Computed values

pyrite-type palladium diselenide, substitutional As impurity at the Pd site, sublattice concentration 1/8; DFT-r2SCAN; a-axis lattice constant: 6.287 angstrom; average bond length at the dopant site (6 nearest neighbors): 2.760 angstrom; relative change in mean atomic volume: 2.428 %
ordered InGaS₀.₅Te₂.₅ (Cm); DFT-r2SCAN; a-axis lattice constant: 14.12 angstrom; unit-cell edge length b: 4.205 angstrom; c: 12.26 angstrom